Calculated properties

Formula & Space group & Method & Remark & Density [g/cm³] & expt. \\
\hline
Fe2(C2O4)(HPO4)2·4H2O & P21/c & r2SCAN+U+rVV10 & - & 2.57 & - \\
titanic sulfate (Ti(SO₄)₂) & R3, No. 146 & r2SCAN & - & 2.66 & - \\
FeGaF₅ & Immm, No. 71 & r2SCAN+U & - & 4.12 & - \\
Sr₂Ag₃Zn & Fmmm, No. 69 & r2SCAN & - & 5.92 & - \\
C₁₂H₆KN₄O₂S & P2₁/m, No. 11 & r2SCAN+rVV10 & - & 1.81 & - \\
LaScCu₂As₄ & P4mm, No. 99 & r2SCAN & - & 6.72 & - \\
Ba₃Pd₄Bi₄ & Immm, No. 71 & r2SCAN+rVV10 & - & 8.74 & - \\
EuMn4Al8 & I4/mmm & r2SCAN & - & 4.70 & - \\
Ni₃SiS₄ & C2, No. 5 & r2SCAN & - & 4.14 & - \\
strontium peroxide (SrO₂) & Pnma, No. 62 & r2SCAN & elastically unstable & 4.36 & SrO2 (tetragonal, I4/mmm): density = 4.78 g/cm³ (298 K) \\
AgTe2F11 & Ima2 & r2SCAN & - & 3.98 & - \\
Ba₂ZnO₃ & C2/c, No. 15 & r2SCAN & - & 5.84 & - \\
Ta₃V₃Sn₂ & R32, No. 155 & r2SCAN & - & 11.4 & - \\
La₂FeCoGe₄ & Amm2, No. 38 & r2SCAN & - & 7.17 & - \\
Sc₄Ir₃Pt & R-3m, No. 166 & r2SCAN & elastically unstable & 11.7 & - \\
MgMnAlS₄ & Imma, No. 74 & r2SCAN & elastically unstable & 2.91 & - \\
BaPtS₃ & P6₃/mmc, No. 194 & r2SCAN & elastically unstable & 5.97 & - \\
Ca₈Pd₂In & C2/m, No. 12 & r2SCAN & elastically unstable & 3.10 & - \\
Sr2Rh3AuBi4 & P-4m2 & r2SCAN+rVV10 & - & 10.2 & - \\
La₃Rh₈Bi & R3m, No. 160 & r2SCAN & - & 10.8 & - \\
ZnCoP₂O₇ & C2, No. 5 & r2SCAN+U & - & 4.17 & - \\
V4Fe5Zn & P4/mmm & r2SCAN & - & 7.25 & - \\
Fe4Al & I4/m & r2SCAN & elastically unstable & 6.83 & - \\
NpIr₂Si₂ & P4/nmm, No. 129 & r2SCAN & - & 13.3 & - \\
BaYAlTe₄ & P2₁/m, No. 11 & r2SCAN+rVV10 & - & 5.29 & - \\
ThNi₂Ge₂ & I4/mmm, No. 139 & r2SCAN & - & 9.81 & - \\
CrMnCo2 & P4/mmm & r2SCAN & elastically unstable & 7.81 & - \\
Ir3PdGa4 & P4/mmm & r2SCAN & elastically unstable & 14.2 & - \\
Ba₂Pd₄In₃Bi & P-4m2, No. 115 & r2SCAN & - & 8.27 & - \\
UTi₂O₆ & C2/m, No. 12 & r2SCAN+U & - & 6.30 & density = 6.35 g/cm³ (brannerite, single crystal) \\
Ca₈In₂Al & Immm, No. 71 & r2SCAN & - & 2.68 & - \\
SrPt₂P₂ & P4/nmm, No. 129 & r2SCAN & - & 9.93 & - \\